DFT results

SrGaN in P4/nmm, (100) surface, 3.8 Å film; HSE06 (remark: doubtful: this k-mesh is coarse for a metal); ionisation energy: 2.7 eV
EuH2 in Pnma, (010) surface, 5.4 Å film; HSE06; ionisation energy: 2.4 eV
monoclinic Mg2NiBr6 in C2/m, No. 12, 2D sheet, 1 ML; LDA; ionisation energy: 6.8 eV
tetragonal Na2TlPO4 in I-42m, No. 121, (100)-oriented surface, d_slab = 14.1 Å; PBEsol; ionisation energy: 5.7 eV
tetragonal Al2SiS in I-42d, No. 122, (110)-oriented surface, d_slab = 7.8 Å; PBEsol; ionisation energy: 5.1 eV
ScGeBiTe4 in R3m, sheet, 1 layer; HSE03 (remark: doubtful); ionisation energy: 6.1 eV
tetragonal YSc2N3 in P4/nmm, No. 129, (001)-oriented surface, d_slab = 13.8 Å; HLE16; ionisation energy: 3.3 eV
tetragonal Ca3Ga2O6 in I4/mmm, No. 139, (101)-oriented surface, d_slab = 7.4 Å; r2SCAN+D3(BJ)-ATM; ionisation energy: 5.6 eV